Simulation summary

| crystal | case | functional | remark | position of the slab's highest filled level prior to reaction, with the vacuum level set to zero [eV] | energy of the lowest unoccupied state of the initial slab, referenced to vacuum [eV] | highest occupied eigenvalue of the reacted slab, referenced to the vacuum level, with no gas-phase products present [eV] | bottom of the slab's unoccupied states relative to vacuum at the end of the step, with any evolved gas removed [eV] |
|---|---|---|---|---|---|---|---|
| amorphous SiO2 with a free OH density of 1.4 nm⁻² | etch step (*O)2SiF2 + HF(g) + H2O(g) → (*O)SiF3 + *OH + H2O(g) (HF breaking the Si-O back bond, with H2O as the proton's relay; once the site has reacted with 1 HF), central Si with r(Si–F) = 1.58, 1.58 Å and r(Si–O) = 1.59, 1.60 Å before reaction, scissile bond 1.60 Å, A_cell = 1.45 nm² | r2SCAN+rVV10 | one patch of a glass that a learned potential made; one site of one small amorphous model; the surface is metastable, as it has a lower form | -8.13 | -2.26 | -8.13 | -2.16 |